First-principles data

1. Hf4MnFeIr2 (space group P4/mmm), 1 + 1 superlattice: SevenNet-0 (machine-learned potential) formation energy from the elements -0.68 eV per atom
2. 1T-hafnium ditelluride: r2SCAN+D3(BJ) V/N 30.8 Å3/atom
3. Zr2Cu2SiGeP2 (space group P2_1/m), periodic 2/2 multilayer: PET-OMAD-S (machine-learned potential) formation energy from the elements -0.81 eV per atom
4. YSiGe (space group P2/c), periodic 2/2 multilayer: HSE12s calculated electronic band gap 0.00 eV
5. Hf2Ir3 (space group I4/mmm): r2SCAN (remark: doubtful) V/N 16.9 Å3/atom
6. ordered YCd0.5Zn0.5 (space group Pmma): r2SCAN density ρ 6.061 g cm⁻³, mean NN distance 3.095 Å, cell length a 5.181 Å, cell length b 3.637 Å, c-axis lattice parameter 10.34 Å, mean Cd–neighbor distance (8 nearest neighbors) 3.211 Å
7. In2Ga2P2AsSb (space group C2), periodic 3/3 multilayer: SevenNet-0 (machine-learned potential) V/N 26.3 Å3/atom
8. CdZn2SeTe2 (space group C222): Stillinger-Weber (force field) (remark: doubtful: it relaxed to a cell whose proportions differ from the given one's by over 8%) V/N 26.1 Å3/atom
9. TaZn3 (space group P-6m2): HSE06 density of states within about 0.4 eV of the Fermi energy 0.400 states/eV per atom
10. Y2Ir2AlGa2 (space group Cm): PBEsol formation energy from the elements -0.81 eV per atom
11. Na2SrSeS (space group P-3m1), periodic 4/4 multilayer: SOGGA electron effective mass 0.24 m0
12. ZrTiNi2Pd2 (space group Cmmm), 1 + 1 superlattice: MACE-MPA-0 (machine-learned potential) formation energy from the elements -0.47 eV per atom